Crystal, Symmetry, System, Method, Remark, Result
NbB2, P6/mmm, interstitial Fe, RPBE on r2SCAN geometries, not checked against measurements; it pushes an atom of B off its site, "dissolution energy of Fe, referenced to bulk Fe 4.88 eV"
wurtzite indium nitride, -, "Y-on-In substitution, charge state 0, defect concentration 1×10²⁰ cm⁻³, orientational average", PBEsol (partly with r2SCAN force constants) + T-matrix and Boltzmann transport, the same calculation in r2SCAN missed its lab check; the host's gap nearly or wholly closes in this functional, relative reduction in κph (300 K) 25 %; excess thermal resistivity at 300 K 3.0 m K/kW
"monolayer HfSSe on monolayer SnS2, S-Hf-Se from the bottom, in AbC AbC stacking", -, "stacking sequence read from the bottom up, capital letters denote anions, lattice-matched by strain", optB86b-vdW, not checked against measurements; sensitive to the choice of valence shells, vdW gap d_vdW (atomic plane to atomic plane) 2.950 Å
amorphous SnO2, -, "one triplet O2 molecule, at one cell's lowest site, centred 1.83 Å from the nearest atom of the undisturbed glass, closest contact O to O 2.38 Å", r2SCAN+rVV10, not checked against measurements; a learned potential made the glass; the search can miss sites where the gas takes an electron or reacts, energy of solution from the gas phase (negative if energetically favourable) 1.62 eV; ZPE correction to the solution energy 0.07 eV
amorphous SiO2 with a surface OH density of 4.1 nm⁻², -, "band of the Si-O stretch of OH bonded to Hf and Si (one mode per cell) at the reacting site before the step (O)2HfCl2* + H2O → (O)2HfCl(OH)* + HCl (earlier: HfCl4 binds at O-H and loses Cl as HCl, then the grafted group loses Cl as HCl to another O-H), 1.5 nm² per periodic cell", HSE06-D3(BJ), "such values missed their lab check in r2SCAN+rVV10; one small patch, and a learned potential made the glass", harmonic wavenumber 824 cm^-1
amorphous In-Ga-Zn oxide (In:Ga:Zn = 1:3:6), -, "In atom (with a share of the trapped electrons; neighbours O at 2.18, 2.19, 2.22 and 2.41 Å; nearest metal Zn at 2.59 Å; 2.67 Å from the defect) at interstitial H (charge -1; as a hydroxyl; nearest metals Zn at 2.4 Å, Zn at 2.4 Å, Ga at 2.6 Å, In at 2.7 Å and Ga at 3.0 Å)", HSE06 ΔSCF on r2SCAN geometries, "not checked against measurements; a learned potential made the glass; metals trap two of the electrons, and in HSE06 such forms are almost never as stable as charge +1; includes a lasting rearrangement of the glass; without the cell's charged background, about 0.2 eV higher per unit of positive charge", ΔBE(In 3d) relative to the In mean in the defect-free film -0.49 eV
wurtzite aluminum nitride, -, "S-on-N substitution next to a Ti-on-Al substitution, charge 0, spin 1, about C3v symmetry, nucleus: Al with 4 N at 1.86 to 1.94 Å, 2.72 Å from the atom with the most spin, mean of 3 alike", DD-PBE0 on HSE06 geometries, -, ²⁷Al nuclear quadrupole coupling constant (NQCC) 2.76 MHz; site spin magnetisation (Voronoi-cell integration) 0.029 electrons
pristine (010) facet of Pnma NiSi (smallest lattice constant b), -, "surface Si atom (bonded to 4 Ni and Si, and to N of the adsorbate; 0.2 Å above the adsorbate-free surface's top heavy atom) beside intact adsorbed HfCp(NMe2)3, surface concentration Γ = 0.44 nm⁻²", PBEsol ΔSCF on r2SCAN+rVV10 geometries, "its lab check passed, but had no case like this; the thin slab distorts; the surface is metastable, as it has a lower form", Si 2p3/2 core-level binding energy relative to EF (calibrated against one experimental peak) 100.17 eV; Si 2p3/2 BE shift from the substrate signal 0.41 eV
MoCl5 on clean β-Si3N4(0001), -, "coverage 0.67 per nm², reacted: split into MoCl3 (on N and Si) and 2 × Cl (on Si), 2 Mo-Cl bonds opened", HSE06-D3//r2SCAN+rVV10, "not checked against measurements; the surface is metastable, as it has a lower form; other products may be lower", "ΔE_ads, reactive, from the gas phase (exothermic < 0) -8.36 eV"
reaction of TaI5 with PH3 to form Ta(PH2)I4 and HI in the gas phase, -, -, r2SCAN-D4//ωB97X-D3(BJ), the same calculation in ωB97M-V missed its lab check on transition metals' reaction enthalpies, enthalpy of reaction at 298 K 63.0 kJ mol⁻¹
otherwise H-covered Si(111), -, "band of the Si-H stretch of SiH bonded to three Si (one mode per cell) at the reacting site after the step SiH2Cl2(g) → SiH2Cl* + Cl* (at two neighbouring top atoms (bare Si and bare Si)), 1.2 nm² cell", rev-vdW-DF2, not checked against measurements; the product may have lower forms, infrared intensity per cell for polarization perpendicular to the surface 5.4 km/mol
adsorbed SiI3CH3 on Si/Ti-terminated Ti5Si3(0001), -, -, optB88-vdW//rev-vdW-DF2, "the same calculation in rev-vdW-DF2 missed its lab check; the program warned about an electronic state; some starts fell apart, so it may be short-lived", "chemisorption or physisorption energy (negative if bound) -1.84 eV; E_f (vs. CH4(g), SiH4(g), HI(g), H2(g)) -3.85 eV"
[La(NO3)(OH)(H2O)6]+ in aqueous media, -, "distorted dodecahedral, singlet, ligand bound by 1 O; ligand, in any protonation state: nitrate", ωB97M-V/SMD//B3LYP-D4 with no outer waters, -, "highest occupied molecular orbital (HOMO) energy -10.274 eV; LUMO energy level (E_LUMO, potentially a diffuse state) 0.361 eV; solvation energy ΔE_solv in implicit solvent -491.3 kJ mol⁻¹; dipole moment about the center of mass 20.55 D"
amorphous In-Ga oxide (In:Ga = 1:5), -, "Ga atom (neighbours O at 1.84, 1.84 and 1.84 Å; H at 1.62 Å; nearest metal In at 2.98 Å; 1.59 Å from the defect) at an O vacancy holding one H (charge +1; as H on metal; the missing O was bonded to 1 In and 2 Ga; nearest metals Ga at 1.6 Å, In at 2.3 Å, Ga at 2.7 Å, Ga at 2.9 Å and Ga at 3.2 Å)", DFT-r2SCAN, "not checked against measurements; a learned potential made the glass; includes a lasting rearrangement of the glass; without the cell's charged background, about 0.2 eV higher per unit of positive charge; with the core hole its sign may differ", initial-state Ga 1s core-level binding energy shift relative to the Ga average in the defect-free film 0.57 eV; initial-state Ga 1s core-level shift (CLS) from the same atom's binding energy in the pristine structure 0.64 eV
amorphous In-Zn oxide (In:Zn = 5:1), -, "In atom (with a share of the trapped electrons; neighbours O at 2.06, 2.13, 2.16 and 2.21 Å; nearest metal In at 3.02 Å; 2.19 Å from the defect) at an O vacancy (charge 0; the missing O was bonded to 3 In; nearest metals In at 1.8 Å, In at 1.9 Å, In at 2.2 Å, Zn at 3.4 Å and Zn at 3.5 Å)", DFT-r2SCAN, a learned potential made the glass; it may ionize in a larger cell; includes a lasting rearrangement of the glass, excess s-electron population in the atomic sphere over that of the same atom in the absence of the defect 0.05
amorphous 3:1:2 indium-gallium-zinc oxide, -, "O atom (bonded to 1 In, 2 Ga and 2 Zn; to 1 In, 2 Ga and 1 Zn without the defect; 3.44 Å from the defect) at an O vacancy with one H 3.3 Å away (charge -1; as H on metal; the missing O was bonded to 3 In and 1 Zn; the metals nearest to the vacant site are In at 1.7 Å, In at 2.1 Å, In at 2.5 Å, In at 2.7 Å and Zn at 3.7 Å)", DFT-r2SCAN, "not checked against measurements; a learned potential made the glass; it may ionize in a larger cell; metals trap two of the electrons, and in HSE06 such forms are almost never as stable as charge +1; without the cell's charged background, about 0.2 eV higher per unit of positive charge; with the core hole its sign may differ", initial-state O 1s core-level binding energy shift relative to the O average in the defect-free film -0.17 eV; initial-state O 1s core-level shift (CLS) from the same atom's binding energy in the pristine structure 0.00 eV
amorphous 2:3:1 indium-gallium-zinc oxide, -, "O atom (bonded to 3 In and 1 Ga; 3.65 Å from the defect) at interstitial H (charge -1; as a hydroxyl; nearest metals Ga at 2.3 Å, Ga at 2.3 Å, Ga at 2.7 Å, In at 2.8 Å and In at 2.9 Å)", LAK on r2SCAN geometries, "such values missed their lab check; a learned potential made the glass; metals trap two of the electrons, and in HSE06 such forms are almost never as stable as charge +1", ¹⁷O quadrupolar coupling constant C_Q 2.25 MHz
amorphous 5:1:3 indium-gallium-zinc oxide, -, "O atom (bonded to 3 In; to 4 In without the defect; 3.26 Å from the defect) at interstitial H (charge +1; as a hydroxyl; nearest metals In at 2.5 Å, Ga at 2.5 Å, Zn at 2.9 Å, In at 2.9 Å and In at 3.1 Å)", DFT-r2SCAN, such values missed their lab check; a learned potential made the glass; includes a lasting rearrangement of the glass, ¹⁷O quadrupolar coupling constant C_Q 4.34 MHz; asymmetry parameter η of the electric field gradient tensor 0.27
amorphous 1:1:2 indium-gallium-zinc oxide, -, "O atom (bonded to 1 Ga and 2 Zn; 2.82 Å from the defect) at an O vacancy holding one H (charge -1; as H on metal; the missing O was bonded to 1 Ga and 2 Zn; nearest metals Zn at 1.6 Å, Ga at 1.7 Å, Zn at 2.1 Å, Zn at 3.2 Å and Ga at 3.3 Å)", HSE06 on r2SCAN geometries, "such values missed their lab check; a learned potential made the glass; it may ionize in a larger cell; metals trap two of the electrons, and in HSE06 such forms are almost never as stable as charge +1", ¹⁷O quadrupolar coupling constant C_Q -2.67 MHz
niobium trialuminide, #139, "tI8 D0₂₂, stretched along [001] under uniaxial stress", DFT-PBEsol, the same calculation in r2SCAN missed its lab check; in r2SCAN an instability sets in before the peak, ideal strength in tension (first peak of the true stress vs. strain curve) 31.5 GPa
isolated Ir adatom on Ni(100), -, -, RPBE, the same calculation in r2SCAN+rVV10 missed its lab check on metal adatoms, Eb of the adatom relative to the free atom (negative = bound) -5.272 eV
"the aqueous cleavage of the Zn-O bond of Zn(OH)(H2O)2-OZn(OH)(H2O)2 (a cluster model of an oxide of In, Ga, Zn or Sn, such as IGZO or ITO) by oxalic acid", -, "3 further explicit waters, etchant at 1 mol/L, a path on which the metal first binds the new group", r2SCAN-D4/SMD//B3LYP-D4, "this method missed its lab check; the metal has fewer neighbors than in many solids, so may react far more easily than its film; the metal may hold too few waters; ωB97M-V's barriers on metals are below measured ones; forms with a further bridge, which can be much lower, were left out", Gibbs free energy barrier at 25 °C (largest rise from the reactants or any preceding minimum) 33.3 kJ mol⁻¹; per-bond log10 TST rate (rate in s⁻¹) for 1 M etchant at T = 25 °C 7.0
reaction AlH3(N(CH3)3)* → AlH2(N(CH3)3)* + H* on Mo(110) precovered with 2.3 acac per nm², -, "1.75 nm² cell, acac: acetylacetonate", rev-vdW-DF2, this method missed its lab check on clean surfaces' barriers; it may split as it lands; the layer has a lower arrangement that the search missed, transition-state energy relative to the adsorbed reactant 0.07 eV
the reaction Ru(CH2CHCHCH2)(PhEt)* → Ru(CH2CHCCH2)(PhEt)* + H* on Ru(10-15) precovered with 1.2 PhEt per nm², -, "1.69 nm² cell, PhEt: ethylbenzene", harmonic transition-state theory on RPBE//rev-vdW-DF2, "may be too fast, as any rise to the separated fragments isn't counted", "log10 of the reactive sticking probability at 300 °C, assuming no blocking by the layer 0.0"